1. tetragonal (P42/nmc) ZrO2, clamped to the polar phase's (111) plane at 0% biaxial strain, in its own lowest orientation: r2SCAN+rVV10 average Born effective charge of Zr 5.45 e, average Born effective charge of O -2.72 e